DFT results

| Crystal | Symmetry | System | observed | Theory | Result |
|---|---|---|---|---|---|
| BiOF | No. 62 | - | BiOF (E0_1 type, P4/nmm): density 9.1 g/cm³ | r²SCAN+rVV10 | density 9.49 g/cm³; energy above competing phases 14 meV/atom; cohesive energy 4.09 eV/atom |
| BiCr3Se6 | C2/m | - | - | r²SCAN+rVV10 | density 5.90 g/cm³; cohesive energy 3.70 eV/atom |
| Li2Sr2Y3As3 | No. 139 | spin polarization neglected | - | r²SCAN+rVV10 | density 3.55 g/cm³; cohesive energy 3.92 eV/atom; states at Fermi level 0.479 per eV per atom |
| NaZnP | No. 194 | - | - | PBEsol | density 3.35 g/cm³ |